* Zn<sub>2</sub>HgS<sub>3</sub> in Cmc2<sub>1</sub>: r²SCAN atomic volume 21.5 Å³/atom